Calculated properties

AlN(0001) with three OH and one H2O per four outermost Al atoms, one on each, Cl atom (in Cl3Hf; bonded to Hf; accepting an H bond from O; one of 3 alike) of reacted HfCl4 (split into Cl3Hf (on O) and Cl (with no bond to the surface)), coverage 1.00 × 10¹⁴ cm⁻² by r2SCAN on r2SCAN+rVV10 geometries (remark: the slab has an unscreened polarization field; the surface is metastable, as it has a lower form; other products may be lower) => Bader atomic charge q(Cl) in the electronic ground state -0.64 e, Bader charge on core-ionised Cl, counting the hole's positive charge 0.08 e, Bader electrons gained by the adsorbate upon core-hole creation (overestimates the charge transfer) 0.19, initial-state Cl 2p3/2 CLS range over like atoms (max − min) 0.05 eV
bare NiAl(110), Cl atom (bonded to Ti, and to Al of the surface; one of 4 alike) of intact adsorbed TiCl4, coverage 1.08 per nm² by r2SCAN on r2SCAN+rVV10 geometries => Bader atomic charge q(Cl) in the electronic ground state -0.72 e, Bader charge on core-ionised Cl, counting the hole's positive charge -0.09 e, Bader electrons gained by the adsorbate upon core-hole creation (overestimates the charge transfer) 0.55